Compound & Space group & Method & CBM effective mass [m_e] \\
\hline
tetragonal RbTlSnI₄ & I4mm, no. 107 & r2SCAN+rVV10 & 0.21 \\
trigonal RbAgNpBr₆ & P-31c, no. 163 & r2SCAN+rVV10 & 19.00 \\
Zn2IBr3 & Pmm2 & r2SCAN+rVV10 & 0.30 \\
monoclinic Gd₂ZnO₄ & C2/m, no. 12 & r2SCAN meta-GGA & 0.56 \\
(HCl)2(SeCl4) & C2/c & r2SCAN+rVV10 & 6.50 \\
MoTeS & P63mc & r2SCAN+rVV10 & 0.62 \\
monoclinic Ag₂TiTe₃ & C2/m, no. 12 & r2SCAN+rVV10 & 1.30 \\
Sr(OH)2·H2O & Pmc21 & r2SCAN+rVV10 & 0.51 \\